DFT results

Calculations on the Sn2TeSe(010) surface (space group P21/c, monoclinic) with r2SCAN+rVV10 yield an E_vac − E_VBM of 4.50 eV.
With DFT (r2SCAN), we obtain for the lanthanum aluminate(121) surface (space group Imma, orthorhombic) an E_vac − E_VBM of 6.43 eV.
Calculations on the FeMo3S4(010) surface (space group P-1, triclinic) with DFT (r2SCAN) yield an E_vac − E_VBM of 4.92 eV.
With DFT (r2SCAN), we obtain for the MgSi3P2(112) surface (space group I-4m2, tetragonal) an E_vac − E_VBM of 4.90 eV.
Calculations on the Sr3BP3(11-20) surface (space group P63/m, hexagonal) with DFT (r2SCAN) yield an E_vac − E_VBM of 3.28 eV.
With DFT (r2SCAN), we obtain for the PtPS(100) surface (space group Pbcn, orthorhombic) an E_vac − E_VBM of 6.06 eV.
Calculations on the (010) surface of Zn4In2As3I5 (space group Pmm2) with r2SCAN+rVV10 yield an E_vac − E_VBM of 5.49 eV.
Calculations on the (201) surface of LiLu2O2(BO3) (space group Pbam) with DFT (r2SCAN) yield an E_vac − E_VBM of 5.51 eV.